First-principles data

DFT (r2SCAN) run on LuLaS3 (No. 62) finished: E_form = -2.46 eV atom⁻¹
PET-OMat-S+D3(BJ) (machine-learned potential) run on ordered HfS0.5Se1.5 (No. 10), atomically thin sheet, 1L finished: E_form = -1.33 eV atom⁻¹